Calculated properties

Sb impurity in the Σ5 (001) twist GB of fcc Cu, solute on the most highly compressed Cu site, 0.64 nm² of boundary per solute atom / DFT (r2SCAN) (remark: this method missed its lab check) / energy change on moving the solute from a substitutional site in bulk Cu to the segregation site -0.71 eV